DFT results

monoclinic BaS2Sn (P2_1/c) by r2SCAN => density ρ 4.48 g/cm³, energy relative to competing phases -19 meV/atom, cohesive energy of the solid 4.31 eV per atom; vs measured: density 4.65 g/cm³ (monoclinic, calculated from X-ray cell)
tetragonal F5Mg2NaO2Sr2 (I4/mmm) by r2SCAN+rVV10 => shear modulus of elasticity 58 GPa, Young's modulus E 144 GPa
monoclinic Fe40TiZn7 (Cm), (001) surface plane by RPBE => E_ad of H using RPBE -0.08 eV, DFT-RPBE OH adsorption energy -1.00 eV, RPBE adsorption energy of H relative to that of OH 0.92 eV
Heusler Rh2MnGe (Fm-3m) by r2SCAN => volume per atom 13.8 A^3/atom